Calculated properties

With r²SCAN, we obtain for a (211)-oriented surface of cubic Ir₄Cu₃CaO₁₂ (space group Im3̄, no. 204) a surface energy of 1.54 J m⁻². With r²SCAN, we obtain for the (111) surface of Mn6ZnGaN2 (space group Fm-3m) a surface energy of 1.54 J m⁻². Calculations on the (001) surface of Y3Ni2Ga9 (space group Immm) (no spin) with r²SCAN yield a surface energy of 1.28 J m⁻². With r²SCAN, we obtain for a (221)-oriented surface of cubic InNi₃ (space group Pm3̄m, no. 221) a surface energy of 1.64 J m⁻². Calculations on a (100)-oriented surface of orthorhombic Ta₃HfSi₂ (space group Fmm2, no. 42) with r²SCAN yield a surface energy of 2.63 J m⁻². Calculations on a (101)-oriented surface of tetragonal InZn₂CuSe₄ (space group I4̄2m, no. 121) with r²SCAN yield a surface energy of 0.49 J m⁻². Calculations on a (001)-oriented surface of monoclinic ZnCu₂GeTeS₃ (space group Cm, no. 8) with r2SCAN+rVV10 (remark: may be polar) yield a surface energy of 1.02 J m⁻². With r²SCAN, we obtain for a (100)-oriented surface of monoclinic InAg₃F₆ (space group P2₁/c, no. 14) a surface energy of 0.39 J m⁻². With r²SCAN, we obtain for a (221)-oriented surface of tetragonal Zr₅Si₄ (space group P4₁2₁2, no. 92) a surface energy of 1.93 J m⁻². Calculations on a (101)-oriented surface of tetragonal AlHg₂CuTe₄ (space group I4̄, no. 82) with r2SCAN+rVV10 yield a surface energy of 0.45 J m⁻². Calculations on a (112)-oriented surface of tetragonal Ag₃MgLi (space group P4/mmm, no. 123) with r²SCAN (remark: perhaps lowered by a distortion) yield a surface energy of 0.91 J m⁻². With r2SCAN+rVV10, we obtain for the (010) surface of CsLuZnSe3 (space group Cmcm) a surface energy of 0.35 J m⁻². Calculations on the (0001) surface of Li3Ir2Al3 (space group R3m) with r²SCAN yield a surface energy of 0.94 J m⁻². Calculations on a (100)-oriented surface of orthorhombic Cd₂MgSe₃ (space group Imm2, no. 44) with r2SCAN+rVV10 yield a surface energy of 0.53 J m⁻². Calculations on a (100)-oriented surface of orthorhombic Ti₅As₃ (space group Pnma, no. 62) with r²SCAN yield a surface energy of 1.52 J m⁻². Calculations on a (201̄)-oriented surface of monoclinic Nb₄Ru₂PdTe₁₂ (space group C2/m, no. 12) with r2SCAN+rVV10 yield a surface energy of 0.21 J m⁻². Calculations on the (211) surface of Au2S (space group Pn-3m) with r²SCAN yield a surface energy of 0.55 J m⁻². With r²SCAN, we obtain for a (110)-oriented surface of tetragonal Ga₃Zr₅ (space group I4/mcm, no. 140) a surface energy of 1.83 J m⁻². With r²SCAN, we obtain for the (041) surface of LaMg2Pd (space group Cmcm) a surface energy of 0.98 J m⁻². With r2SCAN+U+rVV10, we obtain for a (100)-oriented surface of monoclinic WTiCa₂O₆ (space group P2₁/c, no. 14) a surface energy of 1.64 J m⁻². With r²SCAN, we obtain for a (211)-oriented surface of tetragonal InPd₂Ho₂ (space group P4/mbm, no. 127) a surface energy of 1.20 J m⁻². Calculations on the (110) surface of Ca16Ge15SiN32 (space group I-4) with r²SCAN yield a surface energy of 1.47 J m⁻². Calculations on the (001) surface of FeAsTe (space group P21/c) (no spin) with r2SCAN+rVV10 yield a surface energy of 1.29 J m⁻². With r2SCAN+rVV10, we obtain for the (112) surface of Cu3SbTe4 (space group I-42m) a surface energy of 0.42 J m⁻².